Calculated properties

AuNi2Sn3 (P63/mmc) by hybrid DFT (HSE06) -> calculated E_gap 0.00 eV
CaInNiO4 (P212121) by DFT (r2SCAN) -> magnetization M 0.00 μB/atom
Ti4CuAl (P4/mmm), -0.75% biaxial strain in the (110) plane by MACE-MPA-0 (machine-learned potential) -> mean atomic volume 16.0 Å3/atom
FeGa6Ge2 (P-62m) by MACE-MPA-0 (machine-learned potential) -> elastic modulus C11 69.82 GPa, elastic modulus C12 69.41 GPa, elastic modulus C13 49.81 GPa, elastic modulus C33 64.41 GPa, elastic modulus C44 14.98 GPa
bismuth(III) arsenate (BiAsO4) (I41/amd), fixed BiTaO4 cell by LC-ωPBE -> absorption edge at α = 10 μm⁻¹ 9.627 eV, 589 nm reflectivity 7.244 %, refractive index at a wavelength of 589 nm 1.736, Im(ñ) at 589 nm 0.000, refractive index at a wavelength of 193 nm 1.892, Im(ñ) at 193 nm 0.000; vs experiment: unstrained BiAsO4 (β, I41/a): refractive index 2.2 (at 589 nm, only one index listed)
Li2SiTeO6 (R3) by MS2 -> hole eff. mass (directional harmonic avg.) 3.082 m0
Mg4ZnSe5 (R-3m) by PET-MAD-S 1.6 (machine-learned potential) -> mean atomic volume 20.2 Å3/atom
In3GaAl2PN5 (Cm) by DFT (r2SCAN) -> mean atomic volume 14.3 Å3/atom
Ge3Si2C (P3m1), pressurized to 2 GPa by DFT (r2SCAN) -> mean atomic volume 17.8 Å3/atom
Fe3GaAl2 (P4/mmm) by DFT (r2SCAN) (remark: doubtful: it relaxed to a cell whose proportions differ from the given one's by over 8%) -> density of states N(E) averaged over approximately EF ± 0.2 eV 0.807 states/eV per atom, spin polarization near EF -53.31 %, elastic modulus C11 35.59 GPa, elastic modulus C12 254.7 GPa, elastic modulus C13 62.28 GPa, elastic modulus C33 210.9 GPa
Ga2SeSTe (Cc), [010]–[001] shear strain: +3% by DFT (PBEsol) -> calculated E_gap 1.65 eV
Li4HF3 (Pm-3m) by PET-MAD-S 1.6+D3(BJ) (machine-learned potential) -> modulus of rigidity (Hill average) 56.56 GPa, VRH-averaged elastic modulus E 132.7 GPa, elastic modulus C11 132.8 GPa, elastic modulus C12 35.13 GPa, elastic modulus C44 62.40 GPa, Poisson's ratio (Voigt–Reuss–Hill average) 0.173
SrLaNaSTe2 (Cmcm), on the lattice of SrLaAgSTe2 by DFT (r2SCAN) -> average distance from each atom to its closest neighbor 2.864 Å, mean Na-site bond distance (CN = 4) 2.770 Å
YbScRh2Te2 (P-4m2), under biaxial strain of +1% in the (001) plane by DFT (PBEsol) -> direction-averaged in-plane stress σip (positive for tension) 1.851 GPa
Ba2CoAuN2 (Pmmm) by hybrid DFT (HSE06) -> magnetization M 0.00 μB/atom
Ta2SnO6 (C2/c), uniaxial [010] strain of -2% by r2SCAN+D3(BJ)-ATM -> calculated E_gap 2.39 eV